Computed values

When NaBiSeTe in P3m1 is calculated with PBEsol, the electron band mass is 0.28 mₑ.

When ordered Cs0.75Rb0.25F in Cmmm is calculated with LDA, the electron band mass is 0.42 mₑ.

We ran PBE on ordered In0.5Ga0.5AlO3 in R3 (biaxial ε∥ = -1%, (0001) plane) and found that its electron band mass is 0.29 mₑ.

We ran PBE on PX-phase PbTiO3 and found that its electron band mass is 1.11 mₑ.

When ordered Ge0.5Sn0.5Si2N4 in P1 (uniaxially strained by +2.4% along [100]) is calculated with PBEsol, the electron band mass is 0.33 mₑ.

When 10H-ZnS (+1.5% (0001) biaxial strain, out-of-plane dimension fixed) is calculated with PBEsol, the electron band mass is 0.16 mₑ. In experiments on unstrained ZnS (phase not stated), the electron mass is 0.28 m_e (300 K).

When In2Ga3As3P2 in R3m is calculated with LDA, the electron band mass is 0.03 mₑ.

When ZrGe3O8 in C222 (-2% biaxial strain in the (100) plane) is calculated with PBEsol, the electron band mass is 0.40 mₑ.

When In2GaAl2P5 in Cm (+0.75% biaxial strain in the (100) plane) is calculated with optB88-vdW (remark: doubtful), the electron band mass is 0.42 mₑ.

When Ag3VO4 in I-42m is calculated with PBE, the electron band mass is 0.69 mₑ.

We ran LDA on brannerite-type ZnV2O6 (-3.6% strain along [010], no Poisson relaxation) (remark: doubtful) and found that its electron band mass is 1.86 mₑ.

We ran PBEsol on Sc2GaIn3N6 (scandium gallium indium nitride) in Cm (-3% (100) biaxial strain, out-of-plane dimension fixed) (remark: doubtful) and found that its electron band mass is 0.60 mₑ.

When ordered W0.75Mo0.25S1.5Se0.5 in Imm2 (biaxial ε∥ = +2%, (010) plane) is calculated with PBE+D3(BJ), the electron band mass is 0.53 mₑ.

We ran GFN1-xTB (tight binding) on HfSi5N8 in Pm (on the lattice of GeSi5N8) (remark: doubtful) and found that its electron band mass is 8.19 mₑ.

When Li2TiWO6 in P4/m (on the lattice of Li2SnWO6) is calculated with PBEsol (remark: doubtful), the electron band mass is 0.48 mₑ.

When YSc2Ga3N6 in Cm (on the lattice of YSc2In3N6) is calculated with r²SCAN, the electron band mass is 0.23 mₑ.

We ran LDA on demicheleite-(Cl) (BiSCl) in Pnma (+1% (001) biaxial strain, out-of-plane dimension fixed) and found that its electron band mass is 0.81 mₑ.

When LuScSi2O7 in C2 (+3.6% (100) biaxial strain, out-of-plane dimension fixed) is calculated with r²SCAN, the electron band mass is 2.61 mₑ.

We ran r²SCAN on SnCO4 in C2/m and found that its electron band mass is 0.51 mₑ.

When ordered Cs0.5Li0.5PbCl3 in P4/mmm (at a pressure of 6 GPa) is calculated with PBE, the electron band mass is 0.39 mₑ.

When ordered W0.75Mo0.25Se1.25Te0.75 in P3m1 ([11-20], [0001] shear strain component = +4.5%) is calculated with rev-vdW-DF2 (remark: doubtful), the electron band mass is 0.48 mₑ.

When ordered Na0.5Li0.5S in P3m1 is calculated with PBE, the electron band mass is 0.51 mₑ.

We ran PBEsol on ordered PbZr0.5Ti0.5O3 in P4mm (+2.4% (001) biaxial strain, out-of-plane dimension fixed) (remark: doubtful) and found that its electron band mass is 0.89 mₑ.

When Bi4PO4I in C2/m (biaxial ε∥ = +2%, (010) plane) is calculated with PBEsol, the electron band mass is 0.15 mₑ.